Calculated properties

Calculations on Pd2As (Cmc21, #36) with r²SCAN yield a phonon energy below which half of the resistivity at 77 K lies of 4.8 meV. With HSE06 + SOC, we obtain for conduction-band electrons in ordered HgTe0.75S0.25 (P-4m2, #115) a Seebeck coefficient at 900 K (doping 1e+18 per cm³) of -69 μV/K and a Seebeck coefficient at 900 K (doping 1e+19 per cm³) of -92 μV/K. With r²SCAN, we obtain for Sr6ZrO8 (Fm-3m, #225) a mean phonon frequency (Sr) of 144 cm-1, a mean phonon frequency (Zr) of 225 cm-1 and a mean phonon frequency (O) of 346 cm-1. Calculations on conduction-band electrons in Hg2P3Cl (C2/c, #15) with HSE06 + SOC yield a Seebeck coefficient at 600 K (doping 1e+18 per cm³) of -510 μV/K, a Seebeck coefficient at 600 K (doping 1e+19 per cm³) of -314 μV/K, a Seebeck coefficient at 600 K (doping 1e+20 per cm³) of -141 μV/K and a Seebeck coefficient at 600 K (doping 1e+21 per cm³) of -62 μV/K. Calculations on Mg3FeO4 (P21/m) with HSE yield an electronic permittivity of 3.37, a refractive index of 1.84, a birefringence of 0.035, a reflectance below the gap of 0.087 and an electronic polarisability of 8.05 Å³ per formula unit. With r²SCAN, we obtain for Zr2FePtSb2 (I-42d) (remark: signs depend on the cell's orientation) a piezoelectric strain coefficient (d14) of 5.5 pC/N and a piezoelectric strain coefficient (d36) of 11.0 pC/N. Calculations on Ni8Ir (I4/mmm, #139) with r²SCAN yield a mean phonon frequency (Ni) of 207 cm-1 and a mean phonon frequency (Ir) of 137 cm-1. Calculations on Ba2TmInSe5 (Cmc21, #36) (at a temperature of 600 K) with r2SCAN+rVV10 yield a frequency below which heat is carried (50%) of 35 cm-1 and a frequency below which heat is carried (90%) of 89 cm-1. Calculations on Ba3Mn2V4O14F2 (C2/m, #12) with r2SCAN+U yield a rms displacement along one axis at 0 K (Ba) of 0.039 Å, a rms displacement along one axis at 0 K (Mn) of 0.045 Å, a rms displacement along one axis at 0 K (V) of 0.041 Å, a rms displacement along one axis at 0 K (O) of 0.064 Å and a rms displacement along one axis at 0 K (F) of 0.064 Å. With r²SCAN, we obtain for SrDy2Al2O7 (I4/mmm, #139) a volume of 11 Å³/atom. With HSE06 + SOC, we obtain for electrons in cubic BaF2 (Fm-3m) a highest power factor over relaxation time (with a coefficient of at least 100 microvolt per K, 300 K) of 2.9 ×10¹⁰ W/(m K² s) and a highest power factor over relaxation time (with a coefficient of at least 100 microvolt per K, 600 K) of 8.3 ×10¹⁰ W/(m K² s). With r²SCAN, we obtain for BiGaO2S (P4mm, #99) a refractive indices for light polarised (across c) of 2.618 and a refractive indices for light polarised (along c) of 2.362. With HSE, we obtain for ZnS (P3m1, #156) an electronic permittivity of 5.13, a refractive index of 2.27, a birefringence of 0.005, a reflectance below the gap of 0.150 and an electronic polarisability of 5.42 Å³ per formula unit. As measured, ZnS (phase not stated) has an electronic permittivity of 5.2 and a refractive index of 2.356 (298 K). As measured, ZnS (wurtzite, P63mc) has a size of the birefringence of 0.004 (single crystal, at 1400 nm). Calculations on conduction-band electrons in Rb2BaMo2O8 (R-3m, #166) with HSE06 + SOC yield a Seebeck coefficient at 300 K (doping 1e+18 per cm³) of -693 μV/K, a Seebeck coefficient at 300 K (doping 1e+19 per cm³) of -495 μV/K, a Seebeck coefficient at 300 K (doping 1e+20 per cm³) of -299 μV/K and a Seebeck coefficient at 300 K (doping 1e+21 per cm³) of -117 μV/K. Calculations on CsOH·3H2O (P21/c, #14) with r2SCAN+rVV10 yield a highest phonon frequency of 3540 cm-1, a highest longitudinal phonon frequency at gamma of 3540 cm-1, a mean phonon frequency of 1097 cm-1, a Debye temperature of the mean phonon frequency of 2104 K, a widest phonon gap of 795 cm-1 and a zero point energy of 204.0 meV/atom. Calculations on LiMn(SO4)(OH) (P21/c, #14) with r2SCAN+U yield a mean on site force constant (Li) of 64 N/m, a mean on site force constant (Mn) of 141 N/m, a mean on site force constant (H) of 270 N/m, a mean on site force constant (S) of 1239 N/m and a mean on site force constant (O) of 361 N/m.